First-principles data

r2SCAN+rVV10 run on K4Ag(CN2)2Br (Immm) finished: ρ = 3.19 g/cm³, cohesive energy of the solid = 4.16 eV per atom
a search for surface states (r2SCAN+rVV10) run on MgZnBe2Te4 (P21) (remark: may differ on a face or cut of like energy) finished: calculated energy depth to which empty surface states extend into the bandgap = 0.00 eV, calculated extent of occupied surface states into the band gap = 0.00 eV, calculated combined extension of occupied and unoccupied surface states into the gap = 0.00 eV